DFT results

crystal	symmetry	system	functional	theoretical Eg (direct) [eV]	measured
GeTiO4	Cmmm	-	PBE	1.196	-
HfNI	R-3m	sheet, 1 layer	PBE+D3(BJ)	2.166	-
SbPbAsO6(11-20)	P312	7.8 Å film	r2SCAN	3.085	-
B3 AlP(110)	-	5.8 Å film	HSE06	1.236	bulk AlP (F-43m): smallest direct gap = 3.55 eV (300 K)
GeSiO4(010)	Cmmm	6.2 Å film	HSEsol	3.974	-
wurtzite SiC(11-20)	-	9.2 Å film, hydrogen-capped	r2SCAN+D4	3.245	bulk SiC (3C, F-43m): smallest direct gap = 6.0 eV (298 K)
NaLiH4N2(010)	Fdd2	10.5 Å film	PBEsol+D3(BJ)	2.326	-
Sb4Se3Te3	Pmn2_1	-	HSE06@PBE	0.740	-